First-principles data

Fe2TiSi (space group Fm-3m), temperature: 300, doping: 20; r2SCAN's bands with HSE06's correction to the gap (without spin-orbit coupling); calculated E_CBM − E_VBM of the bands used (negative for an overlap): 1.93 eV